Simulation summary

A Cl atom (bonded to Al and 2 Ru of the surface) of reacted AlMeCl2 (split into CH3AlCl (on Ru) and Cl (on Al and Ru)) on bare RuAl(110) (coverage 1.00 per nm²) was studied in PBEsol ΔSCF on r²SCAN+rVV10 geometries (remark: its lab check passed, but had no case like this; other products may be lower), where its Cl 2p3/2 core-level binding energy (CLBE, Fermi-level reference, aligned to one measured peak) equals 198.97 eV.
Within r²SCAN ΔSCF on r²SCAN+rVV10 geometries, a Cl atom (bonded to Hf; one of 3 alike) of intact adsorbed HfCl4 on fluorinated (-111) face of monoclinic-phase HfO2 carrying 18.3 fluorine atoms per square nanometer (coverage 0.76 per nm²) (remark: its lab check passed, but had no case like this; the surface is metastable, as it has a lower form; partly dissociated, with a bond stretched by over 18%; a bond of the surface opens) is found to have a Cl 2p3/2 binding energy (referenced to the vacuum level of the adsorbate-free surface, calibrated to one measured line) of 204.82 eV.